Simulation summary

According to r2SCAN meta-GGA, GaNi16Si31 (R3m, #160) has a shear modulus of 47 GPa and a Young's modulus of 128 GPa.
At the r2SCAN meta-GGA level, B6Mo3Ni20 (Imm2, #44) shows a shear modulus of 96 GPa and a Young's modulus of 257 GPa.